Task: estimate the r²SCAN result for KGd4H3Br8 (P21/m) (remark: the magnetic order is undecided).
Answer: net magnetic moment μ 0.00 μ_B/atom

Q: What does r²SCAN give for Ta7MnC8 (Fm-3m)?
A: The net magnetic moment μ is 0.00 μ_B/atom.

Task: estimate the r²SCAN result for HoCrO4 (P21/c) (remark: 4f moments left out).
Answer: net magnetic moment μ 0.17 μ_B/atom

Task: estimate the r²SCAN result for CuO (Cccm).
Answer: net magnetic moment μ 0.00 μ_B/atom

Task: estimate the r²SCAN result for TaSiO4 (P21).
Answer: net magnetic moment μ 0.00 μ_B/atom

Task: estimate the r2SCAN+rVV10 result for La2Co2S5 (Cmc21).
Answer: net magnetic moment μ 0.00 μ_B/atom

Task: estimate the r2SCAN+rVV10 result for Sn3SbAs (C2/c).
Answer: net magnetic moment μ 0.00 μ_B/atom

Q: What does r²SCAN give for Ag3RhHfO5 (Cc)?
A: The net magnetic moment μ is 0.00 μ_B/atom.

Q: What does r²SCAN give for ZrNb3Fe8 (I-42d)?
A: The net magnetic moment μ is 1.39 μ_B/atom.

Q: What does r2SCAN+rVV10 give for LaAgSb2O5 (P422)?
A: The net magnetic moment μ is 0.00 μ_B/atom.

Q: What does r²SCAN give for Ti4Ru3Cu3 (P2/m)?
A: The net magnetic moment μ is 0.00 μ_B/atom.

Task: estimate the r²SCAN result for Ba2ZnP2 (Ibam).
Answer: net magnetic moment μ 0.00 μ_B/atom

Q: What does r²SCAN give for KCaGd2Y3O5Cl6 (Cm)?
A: The net magnetic moment μ is 0.00 μ_B/atom.

Task: estimate the r2SCAN+rVV10 result for BiAuO(SO4) (Pbca).
Answer: net magnetic moment μ 0.00 μ_B/atom

Task: estimate the r²SCAN result for WReFe2Pt4 (P4/mmm).
Answer: net magnetic moment μ 0.00 μ_B/atom

Q: What does r2SCANh give for MoBe2C2 (P63/mmc)?
A: The net magnetic moment μ is 0.00 μ_B/atom.

Task: estimate the r2SCAN+rVV10 result for C4P2F12 (P-1).
Answer: net magnetic moment μ 0.00 μ_B/atom

Task: estimate the r2SCAN+rVV10 result for FeGa2Te5 (Pmma).
Answer: net magnetic moment μ 0.00 μ_B/atom

Task: estimate the r2SCAN+rVV10 result for Co2Sc2Se5 (I4/mmm).
Answer: net magnetic moment μ 0.00 μ_B/atom

Task: estimate the LAK result for ZnSi3P2 (I-4m2).
Answer: net magnetic moment μ 0.00 μ_B/atom

Task: estimate the r²SCAN result for CsFeSiO4 (F-43m).
Answer: net magnetic moment μ 0.00 μ_B/atom

Task: estimate the r²SCAN result for GaTi2SiN5 (P2/c).
Answer: net magnetic moment μ 0.00 μ_B/atom

Task: estimate the r²SCAN result for SrCaAlNbO6 (R3).
Answer: net magnetic moment μ 0.00 μ_B/atom

Task: estimate the HSE result for HfTa3WB5O20 (I41md).
Answer: net magnetic moment μ 0.00 μ_B/atom

Task: estimate the r²SCAN result for TiCrC2 (P63/mmc).
Answer: net magnetic moment μ 0.00 μ_B/atom

Task: estimate the r2SCAN+rVV10 result for YSbSe4 (P21/c).
Answer: net magnetic moment μ 0.00 μ_B/atom

Q: What does r2SCAN+rVV10 give for Hf2Si3Bi2 (P21/m)?
A: The net magnetic moment μ is 0.00 μ_B/atom.

Q: What does r2SCAN+rVV10 give for MgPdInSb3 (P3m1)?
A: The net magnetic moment μ is 0.00 μ_B/atom.

Q: What does GGA-PBEsol give for Ti6Cr6Ge3SiSb2 (P-6)?
A: The net magnetic moment μ is 0.27 μ_B/atom.

Q: What does r2SCAN+U+rVV10 give for Ni2Fe10O15(SeO3)2 (P321)?
A: The net magnetic moment μ is 0.00 μ_B/atom.

Task: estimate the r²SCAN result for TiRu3B2 (Pmm2).
Answer: net magnetic moment μ 0.00 μ_B/atom

Q: What does r²SCAN give for Fe9Rh4Pd3 (Pm-3m)?
A: The net magnetic moment μ is 2.10 μ_B/atom.